Calculations on an isolated pair of neutral Zn and Re atoms (lowest electronic state found, classical scattering by the repulsive part of the potential, by centre-of-mass energy) with scalar-relativistic MP2 (remark: not checked against measurements; less sure, as one determinant describes the pair poorly) yield a MTCS at 100 eV of 4.43 Å².
Calculations on the band of the scissor of SiH2 bonded to C and Ge (one mode per cell) at the reacting site after the step SiH3CH3(g) → SiH2CH3* + H* (at neighbouring atoms of two dimers in one row (bare Ge and bare Ge)) on bare Si(001) slab with the (2×1) reconstruction (2.4 nm² surface cell) with PBEsol (remark: the product may have lower forms) yield a harmonic frequency of 887 cm⁻¹.
With r2SCAN+rVV10, we obtain for wurtzite AlN with Sr on 4.17% of the cation sites and Sn on 4.17% of the cation sites (stress-free, one quasi-random Al44Sr2Sn2N48 cell, uniform polarization reversal through the layered hexagonal structure) an average displacement of the anions with respect to the cations of 1.189 Å and an effective charge of an anion over its travel of -2.97 e.
Calculations on Al in place of Ga with additional F near the interface of amorphous SiO2 atop amorphous InGaZnO4 in model 2 (4.1 Å into the a-InGaZnO4 from interface 1) with HSE06 (remark: one site in one model; shallow levels aren't counted; includes a wider rearrangement of the stack) yield a most stable defect charge state with the Fermi energy at the amorphous InGaZnO4 valence-band edge of 1 e and an equilibrium defect charge in the n-type limit, EF = EC of amorphous InGaZnO4 of -1 e.
Calculations on the dissociative attachment process e + GeBrI3 → Br + GeI3⁻ in the gas phase with B2GP-PLYP-D3(BJ)//ωB97X-D3(BJ) (remark: not checked against measurements) yield an Eth (thermochemical, 0 K) of -0.76 eV.
Calculations on the reaction GaFBr(g) + e⁻ → GaF(g) + Br⁻(g) with ωB97M-V//ωB97X-D3(BJ) (remark: not checked against measurements) yield an Eth (thermochemical, 0 K) of -2.03 eV.
With rev-vdW-DF2, we obtain for the reaction Si2Cl6* → 2 SiCl3* on Si-terminated C54-TiSi2(111) (remark: not checked against measurements) a reaction energy relative to isolated adsorbed species, without coadsorbate interactions of -1.27 eV.
With rev-vdW-DF2, we obtain for pseudomorphic Ni on Au(100) (remark: the same calculation in r2SCAN+rVV10 missed its lab check on wetting) a layer 1 addition energy per atom, relative to the equilibrium bulk metal (negative: wets) of 0.95 eV, a formation energy per atom of monolayer 2 relative to the unstrained bulk metal of -0.01 eV, a formation energy per atom of monolayer 3 relative to the unstrained bulk metal of 0.12 eV, a change in surface energy on adding the first monolayer, relative to the bulk metal of 1.79 J m-2 and an overlayer-to-subsurface energy difference per atom, E_sub − E_surf, for the first ML capped by one substrate layer of -0.81 eV.